Calculated properties

chalcopyrite MgSb2Sn / r2SCAN+rVV10 / shear modulus: 18 GPa / Young's modulus: 47 GPa
As2Ba2Cd [Cmc21] / r²SCAN / shear modulus: 22 GPa / Young's modulus: 56 GPa
AgAlMg2Te4 [I-42m] / r2SCAN+rVV10 / shear modulus: 14 GPa / Young's modulus: 39 GPa
O6RuSr2Ta [P4/mmm] / r²SCAN / shear modulus: 93 GPa / Young's modulus: 240 GPa
α-Ta / r²SCAN / shear modulus: 67 GPa / Young's modulus: 181 GPa; vs measured: shear modulus 66.4 GPa, Young's modulus 186 GPa (body-centered cubic, 298 K)
V7Pd [I4/mmm] / r²SCAN / shear modulus: 66 GPa / Young's modulus: 179 GPa
O7Si2Sr2Zn [P-421m] / r²SCAN / shear modulus: 47 GPa / Young's modulus: 122 GPa
In4Se3S [R3m] / r2SCAN+rVV10 / shear modulus: 16 GPa / Young's modulus: 40 GPa